PtPdTe3 (R-3m, No. 166) was studied in rev-vdW-DF2, where its energy of formation equals -0.4 eV per atom.
MnNaAsO4 (Pnma, No. 62) was studied in r²SCAN+U, where its energy of formation equals -1.9 eV per atom.
Within r²SCAN, FeB-type NiY (nonmagnetic calculation) is found to have an energy of formation of -0.4 eV per atom.
copper(I) tetrathiophosphate (Pmn21, No. 31) was studied in r²SCAN+rVV10, where its energy of formation equals -0.4 eV per atom.
Within r²SCAN, La2Li2Si3 (Cmcm, No. 63) is found to have an energy of formation of -0.7 eV per atom.
Within r²SCAN, Ti3N (R-3c, No. 167) is found to have an energy of formation of -1.1 eV per atom.
Within r²SCAN, GaGeO2 (R-3m) is found to have an energy of formation of -1.5 eV per atom.
Mo4GdRb5O16 (P2/m, No. 10) was studied in r²SCAN+U, where its energy of formation equals -2.3 eV per atom.
BaNaB12 (Fm-3m, No. 225) was studied in r²SCAN, where its energy of formation equals -0.3 eV per atom.
Within r²SCAN, Ga5InCo6 (P-3m1, No. 164) is found to have an energy of formation of -0.1 eV per atom.
Cu4Bi5S10 (C2/m, No. 12) was studied in GGA-PBEsol, where its energy of formation equals -0.3 eV per atom.
Mo3AlMgLiO12 (P-1, No. 2) was studied in HSE06, where its energy of formation equals -2.3 eV per atom.
Within r²SCAN+rVV10, Y4Te7 (P-42m) is found to have an energy of formation of -1.5 eV per atom.
Within r²SCANh, lead pyroantimonate (Ima2, No. 46) is found to have an energy of formation of -1.5 eV per atom.
Within r²SCAN, InSiO3 (P-31m, No. 162) is found to have an energy of formation of -2.1 eV per atom.
TaZn2N3 (Cmc21, No. 36) was studied in HSE06, where its energy of formation equals -0.3 eV per atom.